DFT results

Q: What does rVV10 give for Ti2HfS2Se4 (space group P3m1)?
A: The ΔH_f is -1.3 eV atom⁻¹.